| Crystal | Symmetry | System | Functional | Remark | Result |
|---|---|---|---|---|---|
| Cs₄RhO₄ | C2/m | - | r2SCAN+D3(BJ)-ATM | doubtful | hole eff. mass (directional harmonic avg.) 2.627 m0 |
| ordered PtS₀.₂₅Se₁.₂₅Te₀.₅ | Pm | V_Pt× (next to 1 S, 3 Se and 2 Te), 24-atom cell | optB88-vdW | - | near-Fermi-level density of states (DOS, window half-width ≈ 0.4 eV) 0.344 states/eV per atom |
| Au8CuIn2 | Immm | neutral In-on-Au antisite (12-fold site), 33-atom cell | r2SCAN meta-GGA | - | near-Fermi-level density of states (DOS, window half-width ≈ 0.4 eV) 0.306 states/eV per atom |
| CuBC₄N₄ (copper(I) tetracyanoborate) | P4̄3m | As_N, 1 in 16 | HSE06 hybrid DFT | - | computed largest energy gap near the Fermi level 4.020 eV; computed electronic gap between occupied and empty levels 4.020 eV |
| Zr₂Ge | I4/mcm | - | GGA-PBEsol | - | elastic stiffness coefficient c33 246.6 GPa; elastic stiffness coefficient c44 110.6 GPa; VRH Poisson's ratio 0.220; longitudinal acoustic velocity (polycrystalline average) 5.866 km s⁻¹; v_t (polycrystal) 3.516 km s⁻¹; Θ_D (elastic) 431.0 K |
| ScTiCu4GaAl | P4/mmm | - | HSE06 hybrid DFT | - | near-Fermi-level density of states (DOS, window half-width ≈ 0.4 eV) 0.232 states/eV per atom |
| Rh4CuAl3 | Pmmm | Pt substituting for Rh (next to 8 Al and 6 Rh), 1 in 16 | GGA-PBEsol | - | substitution energy E_sub 0.0 eV |
| Mg₂SiTe₄ | I4̄2m | Bi_Si, 1 in 8 | HISS | - | computed largest energy gap near the Fermi level 1.333 eV; computed electronic gap between occupied and empty levels 0.720 eV; total spin magnetic moment of the cell 1 μB; largest local spin magnetic moment μ_spin 0.151 μB |
| AgHg₂InSe₄ | I4̄2m | V_In×, 32-atom cell, from the pure elements | DFT-LDA | doubtful: it includes the strain energy of another functional's geometry | energy of formation 3.6 eV |
| (001)-oriented ordered Ta₀.₈Nb₀.₂ surface | I4/m | 11.5 Å film | HISS | - | near-Fermi-level density of states (DOS, window half-width ≈ 0.2 eV) 0.720 states/eV per atom |
| Sc2TiVO6 | R3 | - | GGA-PBEsol | not the ground state | enthalpy of formation -3.1 eV atom⁻¹ |
| Pt₃Cu₂Al₃ | P4mm | Co_Cu (next to 8 Al and 4 Pt), 1 in 8 | HSE06 hybrid DFT | - | near-Fermi-level density of states (DOS, window half-width ≈ 0.4 eV) 0.275 states/eV per atom |
| LaMn2SiN | Cmcm | (100) surface, 7.6 Å film | N12 | not the ground state | near-Fermi-level density of states (DOS, window half-width ≈ 0.2 eV) 0.860 states/eV per atom; spin polarisation in the vicinity of the Fermi level -12.08 %; largest local spin magnetic moment μ_spin 2.181 μB |
| Pt3PdNi4 | P4mm | - | r2SCAN meta-GGA | - | enthalpy of formation -0.1 eV atom⁻¹ |
| Cd2ZnS3 | Cm | neutral S vacancy (site 3 of 6), 36-atom cell | r2SCAN meta-GGA | - | mean outward displacement of first-shell atoms from the defect site -0.036 Å; maximum host-atom displacement 0.693 Å |
| Ba₄Mg₃Ag | P4/mmm | - | GGA-PBEsol | - | near-Fermi-level density of states (DOS, window half-width ≈ 0.2 eV) 0.983 states/eV per atom; Hill shear modulus 11.73 GPa; Young's modulus E in the Hill approximation 29.35 GPa; elastic stiffness coefficient c11 29.99 GPa; elastic stiffness coefficient c12 13.40 GPa; elastic stiffness coefficient c13 15.81 GPa |
| Ag₈In₂Sn | P1̄ | V_In×, 33-atom cell | HSEsol | - | near-Fermi-level density of states (DOS, window half-width ≈ 0.4 eV) 0.248 states/eV per atom |
| MgSc₂SnO₆ | R3 | Ag_Mg, 1 in 4 | r2SCAN+D3(BJ) | - | total spin magnetic moment of the cell 1 μB; largest local spin magnetic moment μ_spin 0.445 μB |
| ordered Sc₀.₂₅In₀.₅Al₀.₂₅N | P2/m | Ge_Al, 1 in 4 | DFT-LDA | doubtful: it includes the strain energy of another functional's geometry | substitution energy E_sub 3.3 eV |
| Ti3Cr2Si3 | P63/mcm | Nb substituting for Ti, 1 in 12 | r2SCAN meta-GGA | - | near-Fermi-level density of states (DOS, window half-width ≈ 0.4 eV) 0.731 states/eV per atom |
| (101)-oriented VRh surface | P4/mmm | 6.5 Å film | rev-vdW-DF2 | doubtful: it includes the strain energy of another functional's geometry | surface energy 2.6 J/m² |
| MgS₂O₇ (magnesium pyrosulfate) | P1̄ | Se_S (4-fold site), 1 in 8 | HSE06 hybrid DFT | - | computed largest energy gap near the Fermi level 6.498 eV; computed electronic gap between occupied and empty levels 6.498 eV |
| Rb₂PbSnGeSe₄ | Cm | - | PET-OMat-S (machine-learned potential) | - | bulk modulus B_0 19 GPa |
| Hf2TiSe6 | P-31m | sheet, 1 layer | r2SCAN+D3(BJ) | - | enthalpy of formation -1.4 eV atom⁻¹ |